{"compound": "olivine-type SnMg2S4", "method": "r²SCAN", "1D u_rms(Mg) at 298 K [Å]": 0.111, "1D u_rms(Sn) at 298 K [Å]": 0.093, "1D u_rms(S) at 298 K [Å]": 0.098}
{"compound": "Al5C3N", "space_group": "P63mc, no. 186", "method": "r²SCAN", "1D u_rms(Al) at 298 K [Å]": 0.062, "1D u_rms(C) at 298 K [Å]": 0.061, "1D u_rms(N) at 298 K [Å]": 0.063}